Cd3Zn2Se2Te3 (Imm2) by SCAN+rVV10 (remark: doubtful: it includes the strain energy of another functional's geometry) → formation energy -0.51 eV per atom
Ru4Ag2CuNi5 (Cm, no. 8) by HSE06 hybrid DFT (remark: doubtful: it includes the strain energy of another functional's geometry) → formation energy 0.35 eV per atom
Sc3RhGaAl2Ge2 (Amm2) by DFT (PBEsol) → formation energy -0.88 eV per atom
Hf4Ta4Ga3Si (P2, no. 3) by HSE06 hybrid DFT → formation energy -0.49 eV per atom